First-principles data

1. Pt-Ni-Sn compound Pt2Ni3Sn4 (P3m1), (11-20) slab, t_film = 8.3 Å: PET-OMat-S (machine-learned potential) surface energy 1.0 J/m2